r²SCAN+rVV10 run on MnIn₂Se₃S [P1, triclinic] finished: principal component of the electric field gradient at the manganese site = -1.29 ×10²¹ V/m², EFG asymmetry parameter η at the Mn site = 0.28, size of the Mn NMR quadrupolar coupling C_Q = 10.3 MHz, highest zero-field quadrupole resonance frequency of the Mn nuclei = 3.05 MHz, principal component of the electric field gradient at the sulfur site = -9.01 ×10²¹ V/m², EFG asymmetry parameter η at the S site = 0.61
r²SCAN+rVV10 run on In₅I₅Br [C2/m, monoclinic] finished: principal component of the electric field gradient at the bromine site = 1.38 ×10²¹ V/m², EFG asymmetry parameter η at the Br site = 0.73, size of the Br NMR quadrupolar coupling C_Q = 10.3 MHz, highest zero-field quadrupole resonance frequency of the Br nuclei = 5.57 MHz